Simulation summary

With SevenNet-0 (machine-learned potential), we obtain for LiFe2IO6 in #146 a lowest optical phonon at the zone centre (negative if imaginary) of 88.51 cm⁻¹.
Calculations on Sb2Se2Te in #166 (+4.5% shear, axes [11-20] and [0001]) with PBEsol+D3(BJ) yield a lowest optical phonon at the zone centre (negative if imaginary) of 56.09 cm⁻¹.
Calculations on B4P3Sb in #156 (+1% [1-100] uniaxial strain) with PBEsol yield a lowest optical phonon at the zone centre (negative if imaginary) of 104.0 cm⁻¹.
Calculations on In7P2As3Sb2 in #160 (-2.25% strain along the [1-100] axis, no transverse cell relaxation) with PET-OMat-S (machine-learned potential) yield a lowest optical phonon at the zone centre (negative if imaginary) of 21.11 cm⁻¹.
With GFN1-xTB (tight binding), we obtain for ordered Ga0.2Al0.8P in #82 a lowest optical phonon at the zone centre (negative if imaginary) of 117.1 cm⁻¹.
Calculations on NbCoNiAl in #216 (+2% strain along the [111] axis, no transverse cell relaxation) with SevenNet-l3i5 (machine-learned potential) yield a lowest optical phonon at the zone centre (negative if imaginary) of 62.34 cm⁻¹.
Calculations on WMoS3Se in #156 (+2.4% [0001] uniaxial strain) with rev-vdW-DF2 yield a lowest optical phonon at the zone centre (negative if imaginary) of 23.22 cm⁻¹.
With r2SCAN, we obtain for Ni4HgSb in #12 a lowest optical phonon at the zone centre (negative if imaginary) of -49.19 cm⁻¹.
With PBEsol, we obtain for Ga7NSb6 in #119 (using the Ga7NAs6 cell parameters) a lowest optical phonon at the zone centre (negative if imaginary) of -44.22 cm⁻¹.
Calculations on Y2PdGa in #38 with HSE06 yield a lowest optical phonon at the zone centre (negative if imaginary) of 103.8 cm⁻¹.
With rev-vdW-DF2, we obtain for HgPb2I4 in #12 a lowest optical phonon at the zone centre (negative if imaginary) of 16.12 cm⁻¹.
With PBEsol, we obtain for MnFeZnAl3 in I4/mmm a lowest optical phonon at the zone centre (negative if imaginary) of 91.21 cm⁻¹.
Calculations on K2LaYO4 in P2/m (+1.12% shear strain between [010] and [001]) with r2SCAN yield a lowest optical phonon at the zone centre (negative if imaginary) of 86.77 cm⁻¹, a mean electronic relative permittivity of 3.415 and a long-wavelength refractive index (mean over directions) of 1.848.
With AM05, we obtain for Bi2O2S in #164 (biaxially strained by -2% in the (0001) plane) a lowest optical phonon at the zone centre (negative if imaginary) of 72.96 cm⁻¹.
Calculations on ZrAuAl2 in #123 with PBEsol yield a lowest optical phonon at the zone centre (negative if imaginary) of 89.03 cm⁻¹, a resistivity from phonons at 300 K (in the basal plane) of 16.21 μΩ cm, a resistivity from phonons at 300 K (along c) of 13.68 μΩ cm, an electron-phonon coupling constant λ of 0.331 and an electrons' mean free path at 300 K of 9.398 nm.
With rev-vdW-DF2, we obtain for PtTe in R-3m a lowest optical phonon at the zone centre (negative if imaginary) of 88.28 cm⁻¹.
With PBEsol, we obtain for PbSi2 in #10 (remark: metallic, and in good metals electrons carry most of the heat; the lattice part leaves out scattering by electrons, so may be too high) a lowest optical phonon at the zone centre (negative if imaginary) of 17.35 cm⁻¹, a mean lattice thermal conductivity at 300 K of 2.703 W/(m K) and a mean lattice thermal conductivity at 300 K with a single isotope of each element of 2.729 W/(m K).
Calculations on HgCdC4N4S4 in I-4 with PBEsol yield a lowest optical phonon at the zone centre (negative if imaginary) of 30.26 cm⁻¹, a mean electronic relative permittivity of 3.432, a long-wavelength refractive index (mean over directions) of 1.853 and a birefringence (extraordinary less ordinary index) of -0.175. In experiments on HgCdC4N4S4 (I-4), the refractive index is 2.003 (at 530 nm, in the basal plane, 300 K).
Calculations on CuCo3Pt2 in #10 with PET-OMat-S (machine-learned potential) yield a lowest optical phonon at the zone centre (negative if imaginary) of 68.34 cm⁻¹.
With r2SCAN, we obtain for Sr2CuO3 in #71 (+2.4% equibiaxial strain in (001), other strain components zero) a lowest optical phonon at the zone centre (negative if imaginary) of 113.3 cm⁻¹.
With PBEsol, we obtain for Nb3RuCN2 in #71 a lowest optical phonon at the zone centre (negative if imaginary) of -92.68 cm⁻¹.
Calculations on CuAsS in #164 with LDA yield a lowest optical phonon at the zone centre (negative if imaginary) of 52.74 cm⁻¹.
Calculations on LaAsTe in P4/nmm with MACE-MPA-0 (machine-learned potential) yield a lowest optical phonon at the zone centre (negative if imaginary) of -180.8 cm⁻¹.
Calculations on HfSe in #109 (using the HfS cell parameters) with vdW-DF3-opt1 yield a lowest optical phonon at the zone centre (negative if imaginary) of 126.8 cm⁻¹.